Ti<sub>4</sub>C<sub>3</sub>N [Pm-3m], on the lattice of Hf4C3N; GGA-PBEsol; electronic DOS in a window of about ±0.2 eV centered on the Fermi energy 0.277 states/eV per atom
InPbSi [P63/mmc]; r2SCAN meta-GGA; electronic DOS in a window of about ±0.2 eV centered on the Fermi energy 0.420 states/eV per atom
Ni4SiGe3 [Pm], -1.6% biaxial strain in the (100) plane; DFT-LDA; electronic DOS in a window of about ±0.2 eV centered on the Fermi energy 0.268 states/eV per atom; elastic strain energy 4.684 meV atom⁻¹; mean in-plane stress (negative in compression) -3.337 GPa
Al<sub>2</sub>RhRu<sub>3</sub>Ti<sub>2</sub> [P4/mmm], -2% biaxial strain in the (001) plane; GGA-PBEsol; electronic DOS in a window of about ±0.2 eV centered on the Fermi energy 0.331 states/eV per atom; mean in-plane stress (negative in compression) -9.136 GPa
Sn<sub>2</sub>Ni<sub>2</sub>Cu<sub>3</sub>Ag [Pmm2]; vdW-DF-C09; electronic DOS in a window of about ±0.2 eV centered on the Fermi energy 0.455 states/eV per atom
cubic SrVO3 [Pm-3m], +1% biaxial strain in the (111) plane; WC; electronic DOS in a window of about ±0.2 eV centered on the Fermi energy 0.318 states/eV per atom; largest atomic spin magnetic moment 0.000 μ_B
TaP [P-6m2], on the lattice of MoP; WC; electronic DOS in a window of about ±0.2 eV centered on the Fermi energy 0.155 states/eV per atom; average v<sub>F</sub> 4.565 10⁵ m/s
NiCoGeSi [Pmn2<sub>1</sub>]; MS2; electronic DOS in a window of about ±0.2 eV centered on the Fermi energy 0.309 states/eV per atom
SnCdS<sub>3</sub> [R3m]; PBE+D3(BJ); electronic DOS in a window of about ±0.2 eV centered on the Fermi energy 0.238 states/eV per atom
Ru2PtNi [P-6m2]; GGA-PBEsol; electronic DOS in a window of about ±0.2 eV centered on the Fermi energy 1.248 states/eV per atom; direction-averaged ω<sub>p</sub> 5.863 eV; free-carrier plasma energy in the ab plane 6.217 eV; unscreened plasma frequency along c 5.082 eV; bulk resistivity × MFP, directional mean 6.494 10⁻¹⁶ Ω m²; resistivity–mean free path product in the basal plane 6.062 10⁻¹⁶ Ω m²
MnP-type FeP [Pnma], +4.5% biaxial strain in the (001) plane; GGA-PBEsol (remark: doubtful); electronic DOS in a window of about ±0.2 eV centered on the Fermi energy 0.345 states/eV per atom
B2 AlIr, -3% uniaxial strain along [111]; GGA-PBE (remark: doubtful); electronic DOS in a window of about ±0.2 eV centered on the Fermi energy 0.234 states/eV per atom